DFT results

- zincblende AlAs, (110)-oriented surface, 4.1 Å thick: PBEsol+D3 E_vac − E_VBM 5.60 eV [experimental value: AlAs (F-43m): ionisation energy = 6 eV]
- Sn2GeSi (space group No. 160), (11-20)-oriented surface, H-terminated 4.2 Å slab: AM05 E_vac − E_VBM 4.84 eV
- diamond cubic Si (space group No. 227), (111)-oriented surface, H-terminated 6.3 Å slab: DFT (PBEsol) E_vac − E_VBM 4.91 eV
- CsNC (space group Amm2), (010) surface, 11.5 Å film: HSE06 hybrid DFT E_vac − E_VBM 6.78 eV